{"formula": "MgPb₂SSe₂", "sg": "P3m1, #156", "xc": "LDA", "remark": "doubtful: it includes the strain energy of another functional's geometry", "formation energy [eV per atom]": -0.78}
{"formula": "Ga₂Al₂PAs₃", "sg": "Pmm2, #25", "xc": "PBEsol", "formation energy [eV per atom]": -0.39}
{"formula": "Heusler YCu₂In", "xc": "LDA", "remark": "doubtful: it includes the strain energy of another functional's geometry", "formation energy [eV per atom]": -0.33}
{"formula": "PtPd₃", "sg": "I4/mmm, #139", "xc": "PET-OMAD-S (machine-learned potential)", "formation energy [eV per atom]": -0.03}